First-principles data

We ran rev-vdW-DF2 on Ir(MeCp)(chd) adsorbed on Ir(111) precovered with 5.6 NH per nm² (1.61 nm² cell, chd: 1,3-cyclohexadiene) (remark: this method missed its lab check on clean surfaces; the layer has a lower arrangement that the search missed; the search may have missed a lower arrangement of the layer) and found that its adsorption energy E$_{ads}$ (negative = bound) is -0.98 eV.
When the inversion domain boundary of the type IDB* on (10-10) in InN [P63mc] (under 2% compressive biaxial strain in the plane) is calculated with HSE06 on r2SCAN geometries (remark: not checked against measurements), the fault energy per unit area is 244 mJ/m².
When bis(tert-butylimido)bis(dimethylamido)molybdenum adsorbed on bare Mo(110) surface (1.54 nm² cell) is calculated with RPBE//r2SCAN+rVV10 (remark: not checked against measurements), the energy change on adsorption of the intact molecule (negative if bound) is -0.41 eV.
We ran PBE0-D3(BJ) on the gas-phase reaction ZrEt(NMe2)3 → ZrEt(NMe2)2 + NMe2 and found that its initial-state Zr-N bond length for the ligand that is lost is 2.038 Å, its summed Wiberg-Mayer bond order to the departing ligand is 0.99, its relaxed force constant of the bond that breaks is 286 N/m, its net charge on the dissociating ligand in the undissociated reactant from Bader analysis is -0.58 e and its electronic bond dissociation energy without fragment relaxation is 404 kJ mol⁻¹.
We ran r2SCAN on r2SCAN+rVV10 geometries on a Si atom (bonded to 4 F) of intact adsorbed SiF4 on clean (10-10)-oriented AlN surface (coverage 1.08 per nm²) (remark: at best metastable, as a reacted form is lower) and found that its Bader charge on Si in the ground state is 3.27 e.
We ran RPBE//rev-vdW-DF2 on an adlayer of NO on Al/Rh-terminated RhAl(110) (1.01 nm² cell) (remark: not checked against measurements; lies above a mixture of thinner and denser layers in rev-vdW-DF2) and found that its average chemisorption or physisorption energy per adsorbate at 8.9 per nm², negative if bound is -0.82 eV and its average chemisorption or physisorption energy per adsorbate at 9.9 per nm², negative if bound is -0.78 eV.
When gaseous TiI3 (name: titanium triiodide) is calculated with B2GP-PLYP-D3(BJ)//ωB97X-D3(BJ) (remark: not checked against measurements), the IE_ad is 7.66 eV and the adiabatic electron affinity (EA_a) is 2.42 eV.
When substitutional N on the O site in amorphous In-Zn-O (In:Zn = 1:3) (at an O site originally bonded to In at 2.08 Å, In at 2.11 Å, Zn at 2.15 Å, In at 2.35 Å) is calculated with HSE06 hybrid DFT (remark: a learned potential made the glass; not checked against measurements, and a related check on crystals missed; one site in one model), the ΔE for filling V_O with ½N$_{2}$ (q = 0 → -1, E$_{F}$ = E$_{CBM}$, negative if favorable) is 1.46 eV and the ΔE for filling V_O with ½N$_{2}$ (q = +2 → -1, E$_{F}$ = E$_{CBM}$, negative if favorable) is 1.96 eV.